Calculated properties

When NaNi3O6 [#12] is calculated with DFT (r2SCAN), the density is 4.27 g/cm³, the energy above competing phases is -14 meV/atom and the cohesive energy is 4.39 eV/atom.
When K3Mn2OsH9 [#166] is calculated with r2SCAN+rVV10, the volume is 13.2 Å³/atom.
When Pb(BF4)2 [C2] is calculated with r2SCAN+rVV10, the net moment is 0.00 μB/atom.
We ran BEEF-vdW against the same mixture on LaY3P4 [#166] (compare: mixture) and found that its energy in BEEF-vdW above the mixture of its competing phases is 12 meV per atom.
When NbIBr2Cl [#2] is calculated with hybrid DFT (HSE06), the calculated least direct gap is 1.71 eV.
We ran DFT (r2SCAN) on ThFeCo2Ni2 [#65] and found that its largest atomic moment is 2.83 μB, its magnetisation is 0.00 T, its size of the spin polarisation at Fermi level is 0.0 % and its lead of parallel spins over the best other order is -8 meV per magnetic atom.
When RbTmO2 [R-3m] is calculated with DFT (r2SCAN), the density is 7.26 g/cm³ and the energy above competing phases is -102 meV/atom.
When Tl2ZrS3 [#11] is calculated with rev-vdW-DF2, the net moment is 0.00 μB/atom.
When GaAl3N4 [Pmn21] is calculated with DFT (r2SCAN), the density is 4.03 g/cm³, the energy above competing phases is 2 meV/atom and the cohesive energy is 5.48 eV/atom.
When GaCrO3 [#161] is calculated with DFT (PBE), the net moment is 0.60 μB/atom.
When Cd2SI2 [#156] is calculated with r2SCAN+D3, the calculated excess of a free layer's least direct gap over its band gap is 0.00 eV, the depth of a free layer's highest filled level below the vacuum's is 5.50 eV, the step in the vacuum level across a free layer is 2.32 eV, the calculated excess of a free layer's band gap over the crystal's is -0.30 eV and the net moment of a free layer is 0 μB per nm².
We ran r2SCAN+rVV10 on RaAg2S2 [#141] and found that its net moment is 0.00 μB/atom.
We ran DFT (r2SCAN) on ZnFe2Se4 [#121] and found that its largest atomic moment is 3.47 μB, its magnetisation is 0.00 T and its lead of parallel spins over the best other order is -461 meV per magnetic atom.
When ζ-Ta4C3 is calculated with DFT (r2SCAN), the energy of formation is -0.71 eV/atom.
When Ti2Co3Ni3 [#194] is calculated with DFT (r2SCAN), the calculated band gap is 0.00 eV.
We ran DFT (r2SCAN) on CaCu2P2 [#139] and found that its density is 4.90 g/cm³, its energy above competing phases is 20 meV/atom, its cohesive energy is 3.98 eV/atom and its states at Fermi level is 0.25 per eV per atom.
We ran r2SCAN+rVV10 on Cr2Mn2Ge2N [#119] and found that its largest atomic moment is 3.51 μB, its magnetisation is 0.00 T, its size of the spin polarisation at Fermi level is 0.0 % and its lead of parallel spins over the best other order is -115 meV per magnetic atom.
We ran DFT (r2SCAN) on SrLu2GeO6 [#4] and found that its volume is 12.2 Å³/atom.
We ran DFT (r2SCAN) on VMn2P [#225] and found that its bulk modulus is 289 GPa.
When quaternary Heusler CrFeCoGa [F-43m] is calculated with DFT (r2SCAN), the energy of formation is 0.01 eV/atom.
When Mg2ZnP2 [#156] is calculated with LAK, the density is 3.16 g/cm³ and the energy above competing phases is 40 meV/atom.
When NaGaTe2 [#140] is calculated with HSE06 with spin-orbit coupling, the excess of the least direct gap over the band gap by HSE06 with spin-orbit coupling is 0.28 eV and the narrowing of HSE06's band gap by spin-orbit coupling is 0.10 eV.
We ran r2SCAN+U on FeOs2O6 [#5] and found that its net moment is 0.45 μB/atom.
When NiPtGe2O6 [#65] is calculated with r2SCAN+U, the calculated band gap is 0.00 eV.